DFT results

We ran DFT-r2SCAN on orthorhombic Ca4Cu3Mn2O4S4 (001) (space group Ibam) and found that its vacuum work function is 4.42 eV. We ran DFT-r2SCAN on tetragonal NbNiGe2 (113) (space group P4/nmm) and found that its vacuum work function is 4.53 eV. We ran DFT-r2SCAN on tetragonal TiCuGa2 (111) (space group P4/mmm) and found that its vacuum work function is 4.35 eV. When the (102) surface of Sr4CaSi3 (space group I4/mcm) is calculated with DFT-r2SCAN, the vacuum work function is 2.84 eV. We ran DFT-r2SCAN on hexagonal Mn5Si3 (10-12) (space group P6_3/mcm) and found that its vacuum work function is 4.38 eV. When monoclinic PtTe5 (001) (space group P2/m) is calculated with DFT-r2SCAN, the vacuum work function is 4.50 eV. We ran DFT-r2SCAN on tetragonal La2GdSi2 (211) (space group P4/mbm) and found that its vacuum work function is 3.04 eV. When monoclinic CsPdBi (001) (space group P2_1/m) is calculated with r2SCAN+rVV10, the vacuum work function is 1.60 eV. We ran DFT-r2SCAN on tetragonal Ti2WB2 (111) (space group P4/mbm) and found that its vacuum work function is 4.43 eV. We ran DFT-r2SCAN on monoclinic Sr3Zn4Al2 (001) (space group C2/m) and found that its vacuum work function is 2.51 eV. When hexagonal Sc3P2Te (10-10) (space group P6_3/mmc) is calculated with DFT-r2SCAN, the vacuum work function is 3.78 eV. We ran DFT-r2SCAN on rhombohedral SnV6O12 (0001) (space group R-3) and found that its vacuum work function is 4.97 eV. When tetragonal Zr2Si (103) (space group I4/mcm) is calculated with DFT-r2SCAN, the vacuum work function is 3.59 eV. We ran DFT-r2SCAN on hexagonal ScNb2B6 (10-13) (space group P6/mmm) and found that its vacuum work function is 4.20 eV. When monoclinic Ba8Bi4O3 (10-1) (space group C2) is calculated with r2SCAN+rVV10, the vacuum work function is 2.11 eV. When the (10-12) surface of TiCo3Ga2 (space group P-3m1) is calculated with DFT-r2SCAN, the vacuum work function is 3.69 eV.